Y_Sc in intermetallic ScRhIn5 in P4/mmm, no. 123 (sublattice concentration 1/4) was studied in AM05, where its density of states N(E) averaged over approximately E_F ± 0.4 eV equals 0.353 states/eV per atom.
intermetallic Y2Rh3Cu in R-3m, no. 166 was studied in HSE12, where its density of states N(E) averaged over approximately E_F ± 0.4 eV equals 0.506 states/eV per atom.
Ni_Ta in wolframite-type gallium tantalate in P2/c, no. 13 (sublattice concentration 1/4) was studied in r2SCAN+rVV10, where its total magnetic moment per cell equals 1 Bohr magnetons and its highest spin moment of any atom equals 0.327 Bohr magnetons.
Within LDA, intermetallic YNi3Al2 in Cmmm, no. 65 is found to have a density of states N(E) averaged over approximately E_F ± 0.4 eV of 0.723 states/eV per atom.
Within r²SCAN, intermetallic HfZrTi2Pd2 in I4/mmm, no. 139 is found to have a density ρ of 8.986 g/cm3, an average nearest-neighbor distance of 2.814 Å, a unit-cell parameter a of 4.504 Å, a cell parameter along the c axis of 21.07 Å, a mean separation ⟨d⟩ between zirconium and its 14 closest neighbors of 3.078 Å and a mean separation ⟨d⟩ between hafnium and its 14 closest neighbors of 3.079 Å.
Within HSE06, a (100) film of Sc2PdSi2 (scandium palladium silicide) (≈13-Å-thick layer with the outermost Sc substituted by Lu, indices in the ordered crystal's lattice basis) is found to have a calculated E_gap of 0.00 eV.
Within PBEsol, an intermetallic HfNbAg(100) slab in P4/nmm, no. 129 (film 8.5 angstroms in thickness) is found to have a density of states N(E) averaged over approximately E_F ± 0.2 eV of 0.839 states/eV per atom.
a Mg2SSe(010) slab in Pmmn, no. 59 (film 5.3 angstroms in thickness) was studied in optB86b-vdW (remark: doubtful: it includes the strain energy of another functional's geometry), where its specific surface energy equals 0.51 J m⁻².